First-principles data

SnGeSi8C10 (P1) by GGA-PBE (remark: doubtful) => hole eff. mass (directional harmonic avg.) 0.519 mₑ
K1 La1 O6 Zr2 (I4̄2m) by MS2 => hole eff. mass (directional harmonic avg.) 1.347 mₑ
Ge3 Sn1 Te4 (Cm) by revPBE => hole eff. mass (directional harmonic avg.) 0.211 mₑ
Sn3Ge5S4Se4 (Pm), sheet, 1 layer by r²SCAN+rVV10 => hole eff. mass (directional harmonic avg.) 0.465 mₑ
thortveitite-type indium disilicate by GGA-PBEsol (remark: doubtful) => hole eff. mass (directional harmonic avg.) 1.994 mₑ
Co1 Ni1 O6 Zr2 (R3) by GGA-PBEsol (remark: doubtful: the gap is so narrow that the bands may be inverted) => hole eff. mass (directional harmonic avg.) 6.176 mₑ
Hg1 Mg2 S2 Te2 Zn1 (P1) by GGA-PBEsol (remark: doubtful: the gap is so narrow that the bands may be inverted) => hole eff. mass (directional harmonic avg.) 0.174 mₑ
Cd1 I4 Mg1 (C2/m) by DFT-LDA (remark: doubtful) => hole eff. mass (directional harmonic avg.) 0.781 mₑ
In4 S1 Se3 (Pm), freestanding sheet, 2 layers by r²SCAN+D3(BJ) => hole eff. mass (directional harmonic avg.) 3.336 mₑ
Li4 S1 Se3 (P3m1) by r²SCAN => hole eff. mass (directional harmonic avg.) 0.774 mₑ, E_mix (ref. LiS and LiSe, both P63/mmc) 9.232 meV atom⁻¹
Ba1 Ca2 F6 (Immm) by PBE+D3 (remark: doubtful) => hole eff. mass (directional harmonic avg.) 3.258 mₑ
Bi1 I2 S2 Sb1 (Pmc2₁) by DFT-LDA (remark: doubtful) => hole eff. mass (directional harmonic avg.) 0.481 mₑ
Ge4 S2 Se1 Te1 (Pm) by DFT-LDA => hole eff. mass (directional harmonic avg.) 0.419 mₑ, polycrystalline shear modulus in the Voigt-Reuss-Hill approximation 22.60 GPa, isotropic Young's modulus in the Voigt–Reuss–Hill (VRH) scheme 56.88 GPa, highest Γ-point phonon frequency of the simulation cell 305.9 cm-1, isotropic Poisson ratio (VRH) 0.259
ZnCdSe2O6 (P21/c) by DFT-LDA (remark: doubtful) => hole eff. mass (directional harmonic avg.) 1.568 mₑ
MgHgSi2S5O (P1) by WC => hole eff. mass (directional harmonic avg.) 0.701 mₑ, E_mix (ref. MgHgSi₂O₆ and MgHgSi₂S₆, both R3) 93.43 meV atom⁻¹
Cu3AgCl4 (P-43m) by r²SCAN+D3(BJ) => hole eff. mass (directional harmonic avg.) 1.086 mₑ
In2 Na3 S6 Y1 (C2/m) by GGA-PBE (remark: doubtful) => hole eff. mass (directional harmonic avg.) 1.502 mₑ
Cu2 S2 Se2 W1 (Fmm2) by rev-vdW-DF2 => hole eff. mass (directional harmonic avg.) 0.682 mₑ
Al1 Cu2 O4 Sc1 (C2/m) by DFT-LDA (remark: doubtful) => hole eff. mass (directional harmonic avg.) 5.865 mₑ
Hf1 O8 Si2 Th1 (I4̄m2) by DFT-LDA => hole eff. mass (directional harmonic avg.) 1.192 mₑ, polycrystalline shear modulus in the Voigt-Reuss-Hill approximation 79.85 GPa, isotropic Young's modulus in the Voigt–Reuss–Hill (VRH) scheme 212.5 GPa, highest Γ-point phonon frequency of the simulation cell 1014 cm-1, E_mix (ref. ThSiO₄ and HfSiO₄, both I41/amd) 63.49 meV atom⁻¹, isotropic Poisson ratio (VRH) 0.331
S5 Se1 W3 (Cm), freestanding sheet, 1 layer by GGA-PBE (remark: doubtful) => hole eff. mass (directional harmonic avg.) 0.410 mₑ
Ba3 I4 O2 Sr1 (Cm) by GGA-PBE (remark: doubtful) => hole eff. mass (directional harmonic avg.) 1.377 mₑ
Ge2 S1 Se1 (Pmc2₁) by GGA-PBEsol => hole eff. mass (directional harmonic avg.) 0.427 mₑ
Pb5SnO6 (Pm) by rVV10 => hole eff. mass (directional harmonic avg.) 1.758 mₑ
Cs3KPt2C4 (P3m1) by GGA-PBE (remark: doubtful) => hole eff. mass (directional harmonic avg.) 0.386 mₑ
F2 H4 N2 Sn1 (C2/m), freestanding sheet, 2 layers by r²SCAN (remark: doubtful) => hole eff. mass (directional harmonic avg.) 0.848 mₑ
Hf1 S1 Se1 (P2₁/m) by r²SCAN+D3(BJ) => hole eff. mass (directional harmonic avg.) 0.316 mₑ
PbGeF4 (P21) by rVV10 (remark: doubtful) => hole eff. mass (directional harmonic avg.) 3.274 mₑ
O7 Sc2 Si1 Ti1 (Cm) by revTPSS (remark: doubtful) => hole eff. mass (directional harmonic avg.) 4.520 mₑ
Mo1 Te4 W1 (C2/m), freestanding sheet, 3 layers by GLLB-SC (remark: doubtful) => hole eff. mass (directional harmonic avg.) 0.543 mₑ
Cd1 O4 Zn3 (P4̄3m) by GGA-PBE (remark: doubtful: the gap is so narrow that the bands may be inverted) => hole eff. mass (directional harmonic avg.) 0.196 mₑ
Mo1 S3 Se1 W1 (Cm), freestanding sheet, 2 layers by DFT-LDA => hole eff. mass (directional harmonic avg.) 1.103 mₑ